Q: What does PET-OMat-S (machine-learned potential) give for Sr4TiCoO8 in Cmmm?
A: The volume is 13.4 Å³ per atom.